Computed values

Calculations on substitutional Al on Si site 1 (2 Ge and 2 Si neighbors) in layer 5 of the a-Ti0.50(Si,Ge)0.50/Si0.5Ge0.5 interface (sample 2) with a tunnelling model on r²SCAN (VASP, relaxed) yield a log₁₀[ρc/(Ω cm²)] of -9.40.
Calculations on As_Si at the a-Ti0.50Si0.50/Si contact (sample 11, plane 1, site 1, neighbours: 3 Ti, 3 Si) with r²SCAN yield a V_doped − V_undoped of 0.168 Å3, a residual energy following removal of the dopant impurity of 0.00023 eV and an absolute residual volume change after dopant removal of 0.0040 Å3.
Calculations on H3Si-OCH3 bond activation by insertion of Al(NH2) with CCSD(T) at the basis limit yield a complex binding energy of 19.68 kJ mol⁻¹, an E(TS) − E(separated reactants) for insertion of 16.22 kJ mol⁻¹ and a product energy relative to separated reactants of -139.68 kJ mol⁻¹.
Calculations on the O/Al(1 ML)/V/Al(111) system subjected to -4.9% strain with the mean of r²SCAN and BEEF-vdW yield an O adatom adsorption energy (1/4 ML) of -3.96 eV, an adsorption energy E_ads of the O added between 1/4 and 1/2 ML of -4.16 eV, a differential adsorption energy of oxygen on going from 1/2 to 1 monolayer of -4.69 eV, a Δφ(θ = 1/4 ML) of 0.17 eV, an out-of-plane O vibration frequency at 1/4 monolayer of 442 1/cm and an energy change on swapping the surface and subsurface layers under oxygen of 0.66 eV/atom.
Calculations on B_Si at the a-Zr0.50Si0.50/Si contact (plane 3, site 4, 4 Si neighbours, sample 1) with r²SCAN (VASP, relaxed) yield an E_seg relative to the bulk of -0.0308 eV, an electron barrier height shift of 0.500 eV and a V_doped − V_undoped of -12.2 Å3.
With PET-MAD (a learned potential), we obtain for N diffusion along the Si⁰–Si³⁺–CH2 pathway (CH2 in place of O) at the Si(110)/SiO2 interface (model A, entry 19, Si–Si bond length 2.37 Å, Si–O–Si bond angle 139°) under +4.4% strain an E_final − E_initial for the jump of 2.16 eV and a diffusion barrier of 2.77 eV.
Calculations on oxygen on Ti_ML/Au(111) with r²SCAN (our DFT code) yield an O adatom adsorption energy (1/4 ML) of -6.62 eV and a Δφ(θ = 1/4 ML) of 0.02 eV.
Calculations on Se for Si in plane 4 (site 1, with 1 Ge and 3 Si as neighbours) at a contact of amorphous Ti0.50(Si,Ge)0.50 on Si0.5Ge0.5, sample 2 with r²SCAN (VASP, relaxed) yield an E_seg relative to the bulk of -0.318 eV, an electron barrier height shift of -0.340 eV and a V_doped − V_undoped of 10.2 Å3.
With LDA (SIESTA, on a learned potential's structure, single-ζ), we obtain for a Σ13(320) grain boundary in Mo with S for its tight atom, in a 2-fold cell a resistance-area product of 0.7459 fΩ m².
With PET-MAD (a learned potential), we obtain for a (10-11) ruthenium grain boundary with one O atom in interstitial void 3 and one substituted on the tightly packed Ru site per 2-fold supercell a segregation energy per point defect of -0.797 eV, a GB energy of -0.569 J/m^2 and a volume expansion per unit boundary area of 0.678 Å.
With PET-MAD (a learned potential), we obtain for Sb migration along the Si⁰–Si²⁺–O path at the Si(001)/SiO2 interface under -6.0% strain (model A, entry 34, Si–Si distance 2.38 Å, Si–O–Si angle 142°) an E_final − E_initial for the jump of -0.250 eV and a diffusion barrier of 0.142 eV.
With PET-MAD (a learned potential), we obtain for chemisorbed O on 1 ML Re/Ir(111) strained by +2% an O adatom adsorption energy (1/4 ML) of -4.52 eV, an adsorption energy E_ads of the O added between 1/4 and 1/2 ML of -4.42 eV, a differential adsorption energy of oxygen on going from 1/2 to 1 monolayer of -3.88 eV and an out-of-plane O vibration frequency at 1/4 monolayer of 520 1/cm.